[Te(H<sub>2</sub>PO<sub>4</sub>)(OH)<sub>3</sub>] in aqueous solution (seesaw, singlet, ligand bound by 1 phosphoryl O, protonated at phosphoryl O ×2; ligand, in any protonation state: phosphate) was studied in ωB97M-V/SMD//B3LYP-D4 with no outer waters, where its Wiberg bond order from Te to the ligand's phosphoryl O equals 0.37, its lowest Wiberg bond order from Te to hydroxide equals 0.70 and its highest Wiberg bond order from Te to hydroxide equals 0.74.